Formula, Case, Method, Remark, Etch product desorption energy [eV]
adsorbate-free α-Al2O3(0001), "reaction Al(Me2amd)3* + 3 H* (on O) → Al vacancy holding 3 H + Al(Me2amd)3(g) (Me2amd = N,N'-dimethylacetamidinate) at a top Al atom (originally bonded to 3 O), 1.37 nm² cell", ωB97M-V//r²SCAN+rVV10, not checked against measurements; a state may be metastable, 4.53
"chlorinated monoclinic HfO2(-111), with 9.2 Cl per nm²", "reaction Hf(NMe3)2* + 4 Cl* → Hf vacancy + HfCl4(NMe3)2(g) at a top Hf atom (originally bonded to 4 O and 3 Cl), 1.31 nm² cell", ωB97M-V//r²SCAN+rVV10, not checked against measurements; a state may be metastable; includes the strain of a crowded layer; may include a rearrangement of the surface, 1.76